DFT results

r2SCAN ΔSCF on r2SCAN+rVV10 geometries run on β-Si3N4(0001) surface with 6.0 NH2 and 6.0 NH groups per nm², N atom (in C8H21N3Ta; bonded to C and Ta) of the adsorbed product of the step N-Ta(NtBu)(NEt2)2* + NH3 → N-Ta(NtBu)(NH2)(NEt2)* + HNEt2 (earlier: Ta(NtBu)(NEt2)3 binds at N-H and loses NEt2 as HNEt2), at a coverage of 0.67/nm² (remark: not checked against measurements; the product may have lower forms) finished: core-level N 1s binding-energy shift (relative to N bonded to C and Ta in gaseous Ta(NtBu)(NEt2)3) = -0.69 eV, initial-state part of the N 1s shift (relative to N bonded to C and Ta in gaseous Ta(NtBu)(NEt2)3) = 0.01 eV, final-state (screening) part of the N 1s shift (relative to N bonded to C and Ta in gaseous Ta(NtBu)(NEt2)3) = -0.70 eV
r2SCAN ΔSCF on r2SCAN+rVV10 geometries run on hydroxylated α-cristobalite SiO2(101) (single silanols, 4.9 OH/nm²), N atom (in C2H7GaN; bonded to 2 H and Ga; accepting an H bond from O) of the adsorbed product of the step O-GaEt2* + NH3 → O-GaEt(NH2)* + C2H6 (earlier: GaEt3 binds at O-H and loses Et as C2H6), at a coverage of 0.61/nm² (remark: not checked against measurements; the product may have lower forms) finished: EB(N 1s) − EB(N 1s of N bonded to 3 H in gas-phase NH3) = -1.15 eV, initial-state contribution to the N 1s core-level shift relative to N bonded to 3 H in gas-phase NH3 = 0.96 eV, final-state effect on the N 1s core-electron binding energy shift from N bonded to 3 H in gaseous NH3 = -2.11 eV